Calculated properties

Formula  Space group  System  Method  Remark  Formation energy [eV]
SnRbCl2I  P-1  neutral vacant chlorine site (VCl), 30-atom cell, chemical potentials of the pure elements  r2SCAN meta-GGA  -  2.88
InZn3Au4  P4/mmm  neutral vacant gold site (VAu), 32-atom cell, chemical potentials of the pure elements  HSE06 hybrid DFT  doubtful: it includes the strain energy of another functional's geometry  0.43